DFT results

MgPd2Pt5 (I4/mmm), interstitial carbon atom / r²SCAN / binding energy Eb of one inserted C atom -1.50 eV / relaxation volume Ω_rel of an interstitial carbon atom 10.2 Å^3 / change in total magnetization of the cell upon insertion of one C atom 0.00 Bohr magnetons
RuPt4 (P4/nmm), interstitial carbon atom / r²SCAN / binding energy Eb of one inserted C atom -0.92 eV / relaxation volume Ω_rel of an interstitial carbon atom 7.4 Å^3 / change in total magnetization of the cell upon insertion of one C atom 0.00 Bohr magnetons
VNi12Si3 (Im-3m), interstitial carbon atom / GGA-PBEsol / binding energy Eb of one inserted C atom -1.83 eV / relaxation volume Ω_rel of an interstitial carbon atom 9.3 Å^3 / change in total magnetization of the cell upon insertion of one C atom 0.00 Bohr magnetons
ZrNi4Ag (F-43m), interstitial carbon atom / r²SCAN (remark: sensitive to the k-mesh) / binding energy Eb of one inserted C atom -2.19 eV
Ni3Ge2 (Pmma), interstitial carbon atom / GGA-PBEsol / binding energy Eb of one inserted C atom -2.48 eV / relaxation volume Ω_rel of an interstitial carbon atom 9.9 Å^3 / change in total magnetization of the cell upon insertion of one C atom 0.00 Bohr magnetons
Ni12Si3As (Im-3m), interstitial C / r²SCAN / binding energy Eb of one inserted C atom -1.83 eV / relaxation volume Ω_rel of an interstitial carbon atom 14.5 Å^3 / change in total magnetization of the cell upon insertion of one C atom 0.00 Bohr magnetons
Ti4Ni15Si (P4/m), interstitial C / r²SCAN / binding energy Eb of one inserted C atom -1.53 eV / relaxation volume Ω_rel of an interstitial carbon atom 8.3 Å^3 / change in total magnetization of the cell upon insertion of one C atom 0.00 Bohr magnetons
CaPrPd6 (P4/mmm), interstitial carbon atom / r²SCAN (remark: 4f moments left out) / binding energy Eb of one inserted C atom 0.36 eV / relaxation volume Ω_rel of an interstitial carbon atom 6.2 Å^3 / change in total magnetization of the cell upon insertion of one C atom 0.00 Bohr magnetons